Simulation summary

Cu2ZnGeSe4 (Pmn21) by r²SCAN => net spin moment 0.00 μ_B/atom
PdCl3 (P21/c) by r2SCAN+rVV10 => net spin moment 0.00 μ_B/atom
K₂Na₄Ir₂O₇ (C2/m) by r²SCAN => net spin moment 0.00 μ_B/atom
Th3P4-type La₃Se₄ by r²SCAN => net spin moment 0.00 μ_B/atom
GdPt9 (R-3m) by GGA-PBE => net spin moment 0.70 μ_B/atom
Na₇Re₂N₇ (P1) by r²SCAN => net spin moment 0.00 μ_B/atom
Hf3PtC (P4/mmm) by r²SCAN => net spin moment 0.00 μ_B/atom
RbMgPdF₅ (Imma) by r2SCAN+rVV10 => net spin moment 0.00 μ_B/atom
(CHNCl2)(Cl2) (P-1) by r2SCAN+D4 => net spin moment 0.00 μ_B/atom
CoMn(CO₃)₂ (P2₁/c) by r²SCAN => net spin moment 0.00 μ_B/atom
Ta₂Co₅BeB₂ (P4/mbm) by GGA-PBE => net spin moment 0.00 μ_B/atom
LaIr₅ (P6/mmm) by r²SCAN => net spin moment 0.00 μ_B/atom
SiSe₂ (Ibam) by r²SCAN => net spin moment 0.00 μ_B/atom
PbIBr (I4/m) by r2SCAN+rVV10 => net spin moment 0.00 μ_B/atom
LaAuO₂ (Pmmn) by r2SCAN+rVV10 => net spin moment 0.00 μ_B/atom
K₂YCuSb₂ (P-4m2) by r²SCAN => net spin moment 0.00 μ_B/atom